{"formula": "Sn4S7Se", "sg": "Pm", "case": "neutral Sn interstitial (Sn_i), 24 atoms per supercell, pure elements as reference", "xc": "PBE+D3", "remark": "doubtful: it includes the strain energy of another functional's geometry", "energy of formation [eV]": 0.48}
{"formula": "cubic barium zirconate", "case": "neutral vacancy on the Ba sublattice (V_Ba), 40 atoms per supercell, pure elements as reference", "xc": "DFT-PBE", "energy of formation [eV]": 8.07}
{"formula": "InSnPBr", "sg": "R3m", "case": "neutral vacancy on the P sublattice (V_P), 28 atoms per supercell, pure elements as reference", "xc": "DFT-PBEsol", "energy of formation [eV]": 0.43}
{"formula": "A15 trimolybdenum silicide", "sg": "Pm-3n", "case": "neutral Mo-on-Si antisite (Mo_Si), Si-rich limit, 32-atom supercell", "xc": "DFT (LDA)", "remark": "doubtful: it includes the strain energy of another functional's geometry", "energy of formation [eV]": 2.51}
{"formula": "Al3AsSb2", "sg": "P3m1", "case": "neutral Al-on-Sb antisite (Al_Sb) (site 1 of 4), 48 atoms per supercell, pure elements as reference", "xc": "DFT-PBE", "remark": "doubtful", "energy of formation [eV]": 1.94}
{"formula": "YSc3AlN5", "sg": "Cm", "case": "neutral Y-on-Sc antisite (site 1 of 3), 30-atom cell, from the pure elements", "xc": "DFT (LDA)", "remark": "doubtful: it includes the strain energy of another functional's geometry", "energy of formation [eV]": 0.77}
{"formula": "Sn2GeSi", "sg": "P3m1", "case": "neutral Sn-on-Ge antisite (Sn_Ge) (next to 1 Si and 3 Sn), 32 atoms per supercell, pure elements as reference", "xc": "PET-OMat-S (machine-learned potential)", "energy of formation [eV]": 0.27}
{"formula": "TaNbW2Se8", "sg": "Pmm2", "case": "neutral Nb-on-W antisite (site 1 of 2), 24-atom cell, from the pure elements", "xc": "rSCAN", "remark": "doubtful: it includes the strain energy of another functional's geometry", "energy of formation [eV]": -1.04}
{"formula": "SnGe4STe4", "sg": "Cm", "case": "neutral vacancy on the Ge sublattice (V_Ge) (site 2 of 4), 30 atoms per supercell, pure elements as reference", "xc": "rVV10", "energy of formation [eV]": 1.08}
{"formula": "2H-copper indium oxide", "case": "neutral Li at an interstitial site (Li_i), 32 atoms per supercell, pure elements as reference", "xc": "PBE+D3", "remark": "doubtful: it includes the strain energy of another functional's geometry", "energy of formation [eV]": -0.66}
{"formula": "Sr3GaP3", "sg": "Cmce", "case": "neutral vacancy on the Sr sublattice (V_Sr) (7-fold site), 28 atoms per supercell, pure elements as reference", "xc": "DFT-r2SCAN", "remark": "doubtful: it includes the strain energy of another functional's geometry", "energy of formation [eV]": 4.80}
{"formula": "Na2PtO2", "sg": "Immm", "case": "neutral Pt interstitial (Pt_i), 35-atom supercell at -1.2% equibiaxial strain parallel to (001), pure elements as reservoirs", "xc": "MACE-MPA-0 (machine-learned potential)", "energy of formation [eV]": 4.01}